Computed values

Formula, Symmetry, Case, Theory, Remark, Result
TaN, P-62m, "Ca on Ta's site, the lowest of the inequivalent sites", PBEsol on r²SCAN geometries, not checked against measurements; may not be converged with the cell's size, "Ca impurity formation energy, referenced to bulk Ca and bulk Ta 0.58 eV"
cubic scandium trialuminide, Pm-3m, rhenium incorporated on the scandium sublattice, PBEsol on r²SCAN geometries, not checked against measurements, "Re impurity formation energy, referenced to bulk Re and bulk Sc 2.63 eV"